DFT results

Calculations on chalcopyrite MgSiAs₂ in I4̄2d with DFT-r2SCAN yield a harmonic mean of the directional hole effective masses of 0.265 m0.
With DFT (LDA), we obtain for tetragonal MgZnC in P4/nmm (1 + 1 superlattice) a harmonic mean of the directional hole effective masses of 0.286 m0 and a median photon energy hν for optical transitions of 4.547 eV.
With DFT (LDA), we obtain for 1T-HfS₂ in P3̄m1 a harmonic mean of the directional hole effective masses of 0.730 m0.
Calculations on trigonal NaAlTe₂ in P3̄m1 with DFT-PBEsol yield a harmonic mean of the directional hole effective masses of 0.362 m0.
With r²SCAN+SOC, we obtain for monoclinic IrSnS in P2₁/c a harmonic mean of the directional hole effective masses of 0.365 m0.
Calculations on tetragonal BaHI in P4/nmm with DFT (LDA) yield a harmonic mean of the directional hole effective masses of 0.639 m0.
Calculations on tetragonal K₂Na₂PoTe in P4/nmm (2 + 2 superlattice) with DFT-r2SCAN yield a harmonic mean of the directional hole effective masses of 0.754 m0 and a median photon energy hν for optical transitions of 5.019 eV.
With BLYP, we obtain for α-AgAlO₂ (remark: doubtful) a harmonic mean of the directional hole effective masses of 1.046 m0.